{"compound": "ZrTi4N", "space_group": "C2/c", "method": "r²SCAN+rVV10", "adhesion energy per unit area on Zn(0001) calculated with r2SCAN+rVV10 [J m-2]": 2.95}